Computed values

| compound | symmetry | theory | result |
|---|---|---|---|
| orthorhombic ZnGdCsS3 | Cmcm, #63 | r2SCAN+rVV10 | per-atom electron population of the occupied Cs(5p) states 6.0; centre of gravity of the occupied Cs 5p states with respect to the top of the valence band -7.46 eV; per-atom electron population of the occupied Gd(5d) states 1.9; per-atom electron population of the occupied Gd(4f) states 7.1; centre of gravity of the occupied Gd 4f states with respect to the top of the valence band -3.76 eV; per-atom electron population of the occupied Zn(3d) states 10 |
| rhombohedral Bi3Ba8PI4 | R-3m, #166 | r2SCAN+rVV10 | per-atom electron population of the occupied P(3p) states 5.0; centre of gravity of the occupied P 3p states with respect to the top of the valence band -0.79 eV; per-atom electron population of the occupied I(5p) states 5.7; centre of gravity of the occupied I 5p states with respect to the top of the valence band -3.93 eV |
| C13H12Br2N2Zn | P-1 | r2SCAN+rVV10 | per-atom electron population of the occupied C(2p) states 2.8; centre of gravity of the occupied C 2p states with respect to the top of the valence band -4.98 eV; per-atom electron population of the occupied Br(4p) states 5.7; centre of gravity of the occupied Br 4p states with respect to the top of the valence band -1.37 eV |
| monoclinic C6H12O | Pc, #7 | r2SCAN+rVV10 | per-atom electron population of the occupied C(2p) states 3.0; centre of gravity of the occupied C 2p states with respect to the top of the valence band -3.86 eV; per-atom electron population of the occupied H(1s) states 0.7; centre of gravity of the occupied H 1s states with respect to the top of the valence band -4.19 eV; per-atom electron population of the occupied O(2p) states 4.8; centre of gravity of the occupied O 2p states with respect to the top of the valence band -3.07 eV |
| orthorhombic FeCa4N4 | Ibca, #73 | r²SCAN | per-atom electron population of the occupied Fe(3d) states 6.2; centre of gravity of the occupied Fe 3d states with respect to the top of the valence band -3.36 eV; per-atom electron population of the occupied N(2p) states 4.6; centre of gravity of the occupied N 2p states with respect to the top of the valence band -2.45 eV |
| hexagonal SnPtRh | P63/mmc, #194 | r²SCAN | per-atom electron population of the occupied Rh(4d) states 8.5; mean energy of the filled rhodium 4d states measured from the Fermi level -2.44 eV; per-atom electron population of the occupied Pt(5d) states 9.1; mean energy of the filled platinum 5d states measured from the Fermi level -3.20 eV; per-atom electron population of the occupied Sn(5s) states 1.3; mean energy of the filled tin 5s states measured from the Fermi level -8.52 eV |
| rhombohedral NpCe3Tl3S8 | R-3m, #166 | r2SCAN+rVV10 | per-atom electron population of the occupied Np(6d) states 2.2; per-atom electron population of the occupied Np(5f) states 3.9; centre of gravity of the occupied Np 5f states with respect to the top of the valence band -1.81 eV; per-atom electron population of the occupied S(3p) states 4.6; centre of gravity of the occupied S 3p states with respect to the top of the valence band -3.14 eV |
| orthorhombic GaZn5Cu6 | Cmmm, #65 | r²SCAN | per-atom electron population of the occupied Cu(3d) states 9.8; mean energy of the filled copper 3d states measured from the Fermi level -3.55 eV; per-atom electron population of the occupied Zn(3d) states 10; mean energy of the filled zinc 3d states measured from the Fermi level -7.83 eV; per-atom electron population of the occupied Ga(4s) states 1.4; mean energy of the filled gallium 4s states measured from the Fermi level -7.40 eV |
| Y4Ge2N | I4/mmm | r²SCAN | per-atom electron population of the occupied N(2p) states 4.1; mean energy of the filled nitrogen 2p states measured from the Fermi level -4.17 eV |
| monoclinic Au2RbCs4H | C2/m, #12 | r²SCAN | per-atom electron population of the occupied Cs(5p) states 6.0; mean energy of the filled cesium 5p states measured from the Fermi level -10.82 eV; per-atom electron population of the occupied Rb(4p) states 6.0; mean energy of the filled rubidium 4p states measured from the Fermi level -13.27 eV; per-atom electron population of the occupied Au(5d) states 9.9; mean energy of the filled gold 5d states measured from the Fermi level -4.12 eV |
| monoclinic Ga3Mg9Ba | C2/m, #12 | r²SCAN | per-atom electron population of the occupied Ba(5p) states 6.0; mean energy of the filled barium 5p states measured from the Fermi level -13.68 eV; per-atom electron population of the occupied Ga(4s) states 1.6; mean energy of the filled gallium 4s states measured from the Fermi level -6.13 eV; per-atom electron population of the occupied Ga(4p) states 3.4; mean energy of the filled gallium 4p states measured from the Fermi level -2.56 eV |
| rhombohedral In2TbKCl6 | R3, #146 | r2SCAN+rVV10 | per-atom electron population of the occupied Cl(3p) states 5.5; centre of gravity of the occupied Cl 3p states with respect to the top of the valence band -2.43 eV |
| C2H7O2N3 | P-1 | r2SCAN+rVV10 | per-atom electron population of the occupied N(2p) states 3.1; centre of gravity of the occupied N 2p states with respect to the top of the valence band -5.86 eV |
| orthorhombic K8Sb2Te | Immm, #71 | r2SCAN+rVV10 | per-atom electron population of the occupied Te(5s) states 1.8; centre of gravity of the occupied Te 5s states with respect to the top of the valence band -10.39 eV; per-atom electron population of the occupied Te(5p) states 5.3; centre of gravity of the occupied Te 5p states with respect to the top of the valence band -2.03 eV |
| Hf3Ti2In3 | P63/mcm | r²SCAN | per-atom electron population of the occupied In(5p) states 2.6; mean energy of the filled indium 5p states measured from the Fermi level -2.24 eV |
| monoclinic V2FeNaO7 | C2, #5 | r2SCAN+U | per-atom electron population of the occupied Fe(3d) states 5.6; centre of gravity of the occupied Fe 3d states with respect to the top of the valence band -5.50 eV; per-atom electron population of the occupied V(3d) states 2.9; centre of gravity of the occupied V 3d states with respect to the top of the valence band -3.11 eV; per-atom electron population of the occupied O(2p) states 4.9; centre of gravity of the occupied O 2p states with respect to the top of the valence band -2.14 eV |